First-principles data

With r2SCAN, we obtain for ScPtCu intermetallic in Cmcm an EFG Vzz (Sc) of -1.32 ×10²¹ V/m², an asymmetry parameter of the electric field gradient at Sc of 0.61, a magnitude of the Sc quadrupole coupling constant of 7.00 MHz, a highest-frequency Sc NQR line of 1.44 MHz, an EFG Vzz (Cu) of -3.11 ×10²¹ V/m² and an asymmetry parameter of the electric field gradient at Cu of 0.11. Calculations on PdAl5 in I4/mcm with r2SCAN yield an EFG Vzz (Pd) of 1.98 ×10²¹ V/m², an asymmetry parameter of the electric field gradient at Pd of 0.00, a magnitude of the Pd quadrupole coupling constant of 31.6 MHz and a highest-frequency Pd NQR line of 9.49 MHz. Calculations on Sc6As3Se2S in C2/m with r2SCAN yield an EFG Vzz (Se) of 0.83 ×10²¹ V/m², an asymmetry parameter of the electric field gradient at Se of 0.97, an EFG Vzz (S) of 0.54 ×10²¹ V/m², an asymmetry parameter of the electric field gradient at S of 0.53, a magnitude of the S quadrupole coupling constant of 0.904 MHz and a highest-frequency S NQR line of 0.473 MHz. Calculations on C12H10ClIN2 in P-1 with r²SCAN+rVV10 yield an EFG Vzz (I) of -3.11 ×10²¹ V/m², an asymmetry parameter of the electric field gradient at I of 0.46, a magnitude of the I quadrupole coupling constant of 51.8 MHz, a highest-frequency I NQR line of 15.0 MHz, an EFG Vzz (Cl) of 34.5 ×10²¹ V/m² and an asymmetry parameter of the electric field gradient at Cl of 0.12. Calculations on MgNb2Rh3Sb3 in Cc with r2SCAN yield an EFG Vzz (Mg) of -0.27 ×10²¹ V/m², an asymmetry parameter of the electric field gradient at Mg of 0.63, a magnitude of the Mg quadrupole coupling constant of 1.31 MHz and a highest-frequency Mg NQR line of 0.369 MHz. With r2SCAN, we obtain for ScZrZn17 intermetallic in R3m an EFG Vzz (Sc) of 0.32 ×10²¹ V/m², an asymmetry parameter of the electric field gradient at Sc of 0.00, a magnitude of the Sc quadrupole coupling constant of 1.71 MHz, a highest-frequency Sc NQR line of 0.366 MHz, an EFG Vzz (Zr) of 0.56 ×10²¹ V/m² and an asymmetry parameter of the electric field gradient at Zr of 0.00. With r²SCAN+U, we obtain for Li4Mn3Sb(PO4)4 in P1 an EFG Vzz (Sb) of -57.9 ×10²¹ V/m², an asymmetry parameter of the electric field gradient at Sb of 0.51, a magnitude of the Sb quadrupole coupling constant of 761 MHz and a highest-frequency Sb NQR line of 218 MHz. Calculations on cesium manganese fluoride (Cs3MnF6) in I4/mmm with r²SCAN+U yield an EFG Vzz (Mn) of -8.85 ×10²¹ V/m², an asymmetry parameter of the electric field gradient at Mn of 0.00, a magnitude of the Mn quadrupole coupling constant of 70.6 MHz and a highest-frequency Mn NQR line of 21.2 MHz. Calculations on CaBi2S4 in Cmcm with r²SCAN+rVV10 yield an EFG Vzz (Ca) of 2.77 ×10²¹ V/m², an asymmetry parameter of the electric field gradient at Ca of 0.52, a magnitude of the Ca quadrupole coupling constant of 2.73 MHz, a highest-frequency Ca NQR line of 0.568 MHz, an EFG Vzz (Bi) of -10.2 ×10²¹ V/m² and an asymmetry parameter of the electric field gradient at Bi of 0.23. Calculations on lithium indium oxide (LiIn5O8) in F-43m with r2SCAN yield an EFG Vzz (Li) of 0.00 ×10²¹ V/m². With r2SCAN, we obtain for magnesium indium nitride (Mg2InN) in R-3m an EFG Vzz (Mg) of 1.31 ×10²¹ V/m², an asymmetry parameter of the electric field gradient at Mg of 0.00, a magnitude of the Mg quadrupole coupling constant of 6.33 MHz, a highest-frequency Mg NQR line of 1.90 MHz, an EFG Vzz (In) of -8.23 ×10²¹ V/m² and an asymmetry parameter of the electric field gradient at In of 0.00. With r2SCAN, we obtain for YCrSi2 in Cmcm an EFG Vzz (Y) of -1.66 ×10²¹ V/m², an asymmetry parameter of the electric field gradient at Y of 0.63, an EFG Vzz (Cr) of 2.61 ×10²¹ V/m², an asymmetry parameter of the electric field gradient at Cr of 0.11, a magnitude of the Cr quadrupole coupling constant of 9.47 MHz and a highest-frequency Cr NQR line of 4.74 MHz. With r2SCAN, we obtain for hafnium tin boride (Hf3SnB) in Cmcm an EFG Vzz (Sn) of 15.6 ×10²¹ V/m², an asymmetry parameter of the electric field gradient at Sn of 0.63, an EFG Vzz (B) of 0.31 ×10²¹ V/m², an asymmetry parameter of the electric field gradient at B of 0.21, a magnitude of the B quadrupole coupling constant of 0.300 MHz and a highest-frequency B NQR line of 0.151 MHz. With r2SCAN, we obtain for AgBiOF2 in Cmcm an EFG Vzz (O) of -3.64 ×10²¹ V/m², an asymmetry parameter of the electric field gradient at O of 0.43, a magnitude of the O quadrupole coupling constant of 2.26 MHz, a highest-frequency O NQR line of 0.654 MHz, an EFG Vzz (F) of 3.43 ×10²¹ V/m² and an asymmetry parameter of the electric field gradient at F of 0.22. With r2SCAN, we obtain for Sc2ZrFe4Ge4 in Immm an EFG Vzz (Sc) of -1.21 ×10²¹ V/m², an asymmetry parameter of the electric field gradient at Sc of 0.50, a magnitude of the Sc quadrupole coupling constant of 6.42 MHz, a highest-frequency Sc NQR line of 1.34 MHz, an EFG Vzz (Zr) of -2.09 ×10²¹ V/m² and an asymmetry parameter of the electric field gradient at Zr of 0.92. With r2SCAN, we obtain for SrMgAg2Al intermetallic in I-4m2 an EFG Vzz (Sr) of 2.32 ×10²¹ V/m², an asymmetry parameter of the electric field gradient at Sr of 0.00, a magnitude of the Sr quadrupole coupling constant of 17.1 MHz, a highest-frequency Sr NQR line of 2.86 MHz, an EFG Vzz (Mg) of 0.46 ×10²¹ V/m² and an asymmetry parameter of the electric field gradient at Mg of 0.00. Calculations on palladium bismuth telluride (Pd3BiTe) in P2/m with r2SCAN yield an EFG Vzz (Bi) of -29.0 ×10²¹ V/m², an asymmetry parameter of the electric field gradient at Bi of 0.48, a magnitude of the Bi quadrupole coupling constant of 296 MHz, a highest-frequency Bi NQR line of 48.4 MHz, an EFG Vzz (Te) of 16.1 ×10²¹ V/m² and an asymmetry parameter of the electric field gradient at Te of 0.74. Calculations on Mo2Ru5SiB2 in P4/mbm with r2SCAN yield an EFG Vzz (B) of -0.14 ×10²¹ V/m², an asymmetry parameter of the electric field gradient at B of 0.02, a magnitude of the B quadrupole coupling constant of 0.141 MHz and a highest-frequency B NQR line of 0.071 MHz. With r2SCAN, we obtain for zinc indium gallium germanide (ZnIn3Ga3Ge2) in P-62m an EFG Vzz (Ge) of 0.99 ×10²¹ V/m², an asymmetry parameter of the electric field gradient at Ge of 0.00, a magnitude of the Ge quadrupole coupling constant of 4.67 MHz and a highest-frequency Ge NQR line of 0.779 MHz. With r²SCAN+rVV10, we obtain for La12Co5Ru in C2/m an EFG Vzz (Ru) of -1.87 ×10²¹ V/m², an asymmetry parameter of the electric field gradient at Ru of 0.13, a magnitude of the Ru quadrupole coupling constant of 20.8 MHz and a highest-frequency Ru NQR line of 6.22 MHz. Calculations on chromium manganese zinc nitride (Cr2MnZnN) in Amm2 with r2SCAN yield an EFG Vzz (N) of 1.45 ×10²¹ V/m², an asymmetry parameter of the electric field gradient at N of 0.21, a magnitude of the N quadrupole coupling constant of 0.717 MHz and a highest-frequency N NQR line of 0.575 MHz. Calculations on potassium calcium indium selenide (KCaInSe3) in Cmcm with r²SCAN+rVV10 yield an EFG Vzz (K) of 0.48 ×10²¹ V/m², an asymmetry parameter of the electric field gradient at K of 0.13, a magnitude of the K quadrupole coupling constant of 0.706 MHz, a highest-frequency K NQR line of 0.354 MHz, an EFG Vzz (Ca) of 2.16 ×10²¹ V/m² and an asymmetry parameter of the electric field gradient at Ca of 0.02. With r2SCAN, we obtain for Sr2PH in P2_1/c an EFG Vzz (P) of -0.77 ×10²¹ V/m², an asymmetry parameter of the electric field gradient at P of 0.86, an EFG Vzz (H) of -0.102 ×10²¹ V/m², an asymmetry parameter of the electric field gradient at H of 0.78, a magnitude of the H quadrupole coupling constant of 0.0071 MHz and a highest-frequency H NQR line of 0.0067 MHz. With r²SCAN+rVV10, we obtain for O in P4_2/mnm an EFG Vzz (O) of 14.2 ×10²¹ V/m², an asymmetry parameter of the electric field gradient at O of 0.01, a magnitude of the O quadrupole coupling constant of 8.79 MHz and a highest-frequency O NQR line of 2.64 MHz.